Computed values

An O vacancy (charge 0; 0.7 Å into the amorphous SiO2 from the interface at the C face (000-1) of 4H-SiC; nearest its centre are Si at 1.2 Å, C at 1.2 Å and O at 2.1 Å) in a stack of SiO₂ on the basal planes of 4H-SiC was studied in PBEsol on HSE06 geometries (remark: atoms' shifts narrowly missed their lab check; one small model of the interface), where its defect-induced Si 2p core-level binding energy shift (initial-state approximation, single atom at 2.8 Å from the defect centre, lower-valued of 2 groups there) equals 0.09 eV, its defect-induced Si 2p core-level binding energy shift (initial-state approximation, single atom at 2.8 Å from the defect centre, higher-valued of 2 groups there) equals 0.41 eV, its initial-state contribution to the defect-induced O 1s binding-energy shift of an atom 3.1 Å from the defect's center equals -0.11 eV, its initial-state contribution to the defect-induced C 1s binding-energy shift of an atom 3.1 Å from the defect's center equals -0.19 eV, its initial-state contribution to the defect-induced O 1s binding-energy shift of an atom 3.2 Å from the defect's center equals 0.11 eV and its initial-state contribution to the defect-induced Si 2p binding-energy shift of an atom 3.2 Å from the defect's center equals -0.04 eV.